Computed values

LiBO₂ (P4₁2₁2) by r²SCAN -> strongest infrared line between 770 and 1250 cm⁻¹ 859 cm⁻¹, share of the strongest infrared line between 770 and 1250 cm⁻¹ in the strength of all 31 %, strength of the strongest infrared line between 770 and 1250 cm⁻¹ 1090 km/mol per formula unit, strength per volume of all the infrared lines between 770 and 1250 cm⁻¹ 75.31 km/mol per Å³